Computed values

NiAs-type MoN [P63/mmc], +2% uniaxial strain along [1-100] by PBE → average strain perpendicular to the loading direction -0.484 %
Fe5Co6Pt2Ni [P4mm], -1.5% uniaxial strain along [110] by PBEsol → average strain perpendicular to the loading direction 0.548 %
AlIn [P4/mmm], +3% uniaxial strain along [001] by PBE → average strain perpendicular to the loading direction -1.289 %
trigonal Ge₂Si [P3m1, no. 156], +2% strain applied along the [112̄0] axis by r²SCAN → average strain perpendicular to the loading direction -0.336 %
smithsonite (ZnCO₃) [R3̄c, no. 167], +1% strain applied along the [11̄00] axis by PBEsol → average strain perpendicular to the loading direction -0.338 %
PbSi5 [P3m1], +2.4% uniaxial strain along [0001] by PBEsol → average strain perpendicular to the loading direction -0.645 %
akimotoite (MgSiO₃), -2% strain applied along the [0001] axis by PBEsol → average strain perpendicular to the loading direction 0.289 %
tetragonal MnCoGa₂ [I4/mmm, no. 139], -1.5% strain applied along the [001] axis by PBEsol → average strain perpendicular to the loading direction 0.587 %
Sn3Si3C4Ge2 [P3m1], -3% uniaxial strain along [1-100] by rev-vdW-DF2 → average strain perpendicular to the loading direction 0.611 %
rhombohedral BaTiO₃ [R3m, no. 160], +2% strain applied along the [0001] axis by PBE → average strain perpendicular to the loading direction -0.148 %
rhombohedral ordered GeZr₀.₅Ti₀.₅O₃ [R3m, no. 160], -2.4% strain applied along the [0001] axis by PBEsol → average strain perpendicular to the loading direction 0.498 %
hexagonal CdTe [P6₄22, no. 181], +2% strain applied along the [0001] axis by PBEsol → average strain perpendicular to the loading direction -0.718 %